Simulation summary

## lanthanum yttrium oxide LaYO3 (No. 156), uniaxial [11-20] strain of +3%
PET-OMAD-S+D3(BJ) (machine-learned potential) results
remark: doubtful: it relaxed to a cell whose proportions differ from the given one's by over 8%
cell volume per atom: 14.8 Å³ per atom

## barium lithium selenide BaLi2Se2 (No. 139)
DFT-LDA results
remark: without LO-TO splitting
highest optical phonon frequency at Γ: 423 cm^-1

## WTiO4 (Cmmm)
GGA-PBEsol results
lattice constant a: 6.630 Å
cell parameter along the b axis: 6.860 Å
unit cell dimension c: 2.840 Å
calculated density: 7.602 g/cm3
avg. NN distance r_NN: 1.971 Å
shortest W nearest-neighbour distance: 1.958 Å

## magnesium cadmium zinc oxide Mg2CdZnO4 (No. 156), external pressure of 1.5 GPa
DFT-LDA results
relative change in volume ΔV/V_0: -1.120 %